HSE06 on r2SCAN geometries predicts that 3C-SiC (F-43m) with Bi on 3.7% of the C sites (1.8×10²¹ cm⁻³) (periodic array of neutral dopants, at the undoped r2SCAN lattice, no spin-orbit coupling) (remark: not checked against measurements; the valence band edge is ill-defined) has a change in energy with doping of the lowest level arising from valence band edge splitting of -0.326 eV, a Bloch spectral weight of the lowest level of the split VBM of 67 %, a change in energy with doping of the next-to-lowest level arising from valence band edge splitting of 1.063 eV and a spectral weight of the second-lowest sublevel of the split valence band edge of 27 %. r2SCAN+rVV10 gives AlN (wurtzite), Zn content 8.33% and Si content 8.33% of cation sites (ε = -1% (biaxial), (0001) film, Al<sub>40</sub>Zn<sub>4</sub>Si<sub>4</sub>N<sub>48</sub> SQS supercell, collective wurtzite-to-wurtzite inversion via the layered-hexagonal geometry) a saddle-point volume per cation site of 18.54 Å^3, a c/a ratio at the transition state of 1.480 and a calculated band gap (at the transition state) of 3.77 eV. CCSD(T)//ωB97X-D3(BJ) predicts that gaseous BCl2I (name: dichloroiodoborane) (remark: not checked against measurements) has an electron affinity at the fixed neutral geometry of 0.20 eV, an adiabatic electron affinity (EA_a) of 0.83 eV and an anion VDE of 1.83 eV. r²SCAN gives a Ga atom (bonded to 5 O at 1.84 to 2.08 Å) in amorphous In-Ga-Zn-O (In:Ga:Zn = 4:2:3) (non-defective cell, melt-quench realization 1) (remark: such values missed their lab check; a learned potential made the glass; the sign means little, as η is near 1) a C_Q (e²qQ/h) of ⁷¹Ga of -18.8 MHz and a quadrupolar asymmetry of 0.98. transition-state theory on RPBE//r2SCAN+rVV10 gives the reaction O-SiH3* + N2O → O-SiH2(OH)* + N2 (oxidant's insertion; following O-H* + SiH3(NiPr2) → O-SiH3* + HNiPr2; the grafted Si is bonded to one O of the surface) on α-cristobalite SiO2(101) with 4.9 single silanols per nm² (1.63 nm² cell) (remark: not checked against measurements) a log10 of the gas-surface reaction rate in s⁻¹ per free site at a reactant gas pressure of 1 Torr and 100 °C of -23.5, a log10 of the gas-surface reaction rate in s⁻¹ per free site at a reactant gas pressure of 1 Torr and 200 °C of -17.8, a log10 of the gas-surface reaction rate in s⁻¹ per free site at a reactant gas pressure of 1 Torr and 300 °C of -14.1 and a log10 of the gas-surface reaction rate in s⁻¹ per free site at a reactant gas pressure of 1 Torr and 400 °C of -11.4. r2SCAN+rVV10 gives a Se atom (in HSe; bonded to H, and to Si of the surface) of reacted H2Se (split into HSe (on Si) and H (on Si)) on unpassivated silicon (100) in the p(2×2) tilted-dimer structure (surface coverage 0.85 nm⁻²) (remark: other products may be lower) a bond distance R(Se–H) of 1.47 Å, a d(Se–Si_surf) of 2.30 Å and a Δz above the uppermost heavy atom of the adsorbate-free surface of 1.9 Å. DD-PBE0 on HSE06 geometries predicts that the vacancy–P complex (V<sub>Si</sub>–P<sub>Si</sub>) in zinc-blende SiGe (F-43m) (an ordered alloy, charge 0, spin 1/2, about C1 symmetry, nucleus: Si with 4 Ge at 2.39 to 2.42 Å, 5.91 Å from the atom with the most spin) (remark: the ground state is unsure; the isotropic part lacks core polarization) has a ²⁹Si Fermi contact term of -13.9 MHz and a silicon-29 dipolar hyperfine coupling constant (A∥ − A<sub>iso</sub>)/2 of -4.10 MHz. CCSD(T)//ωB97X-D3(BJ) predicts that dissociative ionization of gaseous CF<sub>3</sub>OH into CF<sub>3</sub>O + H⁺ + 2 e⁻ by electron impact (parent molecule: trifluoromethanol) has a 0 K thermochemical threshold energy of 18.67 eV. transition-state theory on HSE06-D3(BJ)//r2SCAN+rVV10 gives MoO2Cl2 adsorbed on a full inhibitor layer of HCOOH (bound by HCOOH + OH* → CHO2* + H2O; 4.5 per nm²), less one molecule per cell, on amorphous Al2O3 with 7.2 OH per nm² (1.11 nm² cell, gas at 10 Pa) (remark: not checked against measurements; one patch of a glass that a learned potential made; the slab has a lower form; with estimated vibrations) a log10 of the equilibrium site occupancy (fraction of sites) by the intact molecule at 400 °C, neglecting reactions of -7.1. r²SCAN predicts that a Zn atom (bonded to 5 O; 3.55 Å from the defect) at interstitial H (charge -1; as H on metal; nearest metals In at 1.8 Å, Zn at 1.9 Å, Zn at 1.9 Å, Zn at 2.3 Å and Ga at 3.2 Å) in amorphous In-Ga-Zn-O (In:Ga:Zn = 2:1:1) (remark: not checked against measurements; a learned potential made the glass; usually not the lowest form at this charge; without the cell's charged background, about 0.2 eV higher per unit of positive charge; with the core hole its sign may differ) has an initial-state Zn 1s core-level binding energy shift relative to the Zn average in the defect-free film of 0.00 eV and a Zn 1s binding energy shift without final-state effects, relative to the same atom in the absence of the defect of -0.02 eV. scalar-relativistic Hartree-Fock gives an isolated pair of neutral Na and Sn atoms (lowest electronic state found, relative to the separate atoms) (remark: not checked against measurements) an interatomic potential energy U(r) at r = 1.2 Å of 41.52 eV, an interatomic potential energy U(r) at r = 1.3 Å of 27.85 eV, an interatomic potential energy U(r) at r = 1.4 Å of 19.20 eV, an interatomic potential energy U(r) at r = 1.5 Å of 13.55 eV, an interatomic potential energy U(r) at r = 1.6 Å of 9.701 eV and an interatomic potential energy U(r) at r = 1.8 Å of 4.959 eV. rev-vdW-DF2 predicts that Ag_W in free-standing monolayer 2H-WSe<sub>2</sub> (remark: such values missed their lab check) has a double acceptor level (-/2-) above E<sub>v</sub> of 1.93 eV, a double acceptor level (-/2-) below E<sub>c</sub> of -0.33 eV and an ε(-1/-2) vs. vacuum of -3.39 eV. RPBE-D3//r2SCAN+rVV10 predicts that Si(OEt)4 adsorbed on bare monoclinic ZrO2(-111) (coverage 0.75 per nm², intact) (remark: not checked against measurements) has an energy of adsorption, negative when adsorption is favorable of -2.48 eV. r2SCAN+rVV10 predicts that a rearranged form of fluorinated β-Ga2O3(010), with terminal F and bridging F, after replacing 4.4 O per nm² by 2 F each (surface unit cell of 1.37 nm²) (remark: a rebuilt layer, which a real surface needn't reach) has a valence band edge of the top half of the slab, referenced to the vacuum level of -9.52 eV and a vacuum-referenced CBM projected on the upper half of the slab of -5.48 eV. CCSD(T)//ωB97X-D3(BJ) gives the gas-phase dissociative ionization e⁻ + GeMe2(vinyl) → GeMe2⁺ + C2H3 + 2 e⁻ (remark: not checked against measurements) a 0 K thermochemical threshold energy of 10.43 eV. r2SCAN+rVV10 gives tricarbonyl(2,3-dimethylbutadiene)ruthenium adsorbed on Ru(0001), with a quarter layer of O in hcp hollows (2×2) (intact molecule, surface coverage 0.99 nm^-2) (remark: at best metastable, as a reacted form is lower in r2SCAN+rVV10) a net QTAIM charge of the adsorbate of -1.21 e and a work function shift upon adsorption of -1.10 eV.